Calculated properties

formula & symmetry & case & method & remark & E − E(Pmc21 ordering) [meV per atom] \\
\hline
ordered CaMgSi0.5Ge0.5 & #8 & - & M06-SX & doubtful: it includes the strain energy of another functional's geometry & 0.022 \\
ordered ZrTe0.5Se0.5 & #38 & - & N12 & doubtful: it includes the strain energy of another functional's geometry & -76.66 \\
ordered Mg0.5Cd0.5Te & #31 & - & BEEF-vdW & doubtful: it includes the strain energy of another functional's geometry & -0.170 \\
ordered Zn0.5Mg0.5Se & #8 & ordered, space group Pm & r²SCAN & - & 5.273 \\
SnPbGe2 & #8 & - & SevenNet-0 (machine-learned potential) & - & 10.19 \\